{"formula": "ordered Cs₂SeTe₀.₅S₁.₅", "sg": "Cc, #9", "case": "P1 atomic arrangement with 38% mixed pairs", "xc": "DFT (r2SCAN)", "remark": "doubtful: a label or description may not fit the structure that was computed", "energy relative to the P1 order with 75% unlike pairs [meV/atom]": -3.985}